| Compound | Case | Theory | Remark | Site-projected s spin magnetisation (PAW sphere) [electrons] | Spin-up minus spin-down p occupancy of the atom's PAW sphere [electrons] | on-site d spin population (PAW sphere) [electrons] |
|---|---|---|---|---|---|---|
| InGaZnO₄ in the amorphous state | In atom (neighbours O at 2.08, 2.12, 2.18, 2.19 and 2.24 Å; nearest metal Zn at 3.24 Å; 4.14 Å from the defect) at an O vacancy (charge +1; the missing O was bonded to 2 In, 1 Ga and 1 Zn; nearest metals In at 1.8 Å, In at 2.1 Å, Ga at 2.1 Å, Zn at 2.7 Å and In at 3.1 Å) | LAK on r2SCAN geometries | a learned potential made the glass | 0.002 | 0.000 | 0.000 |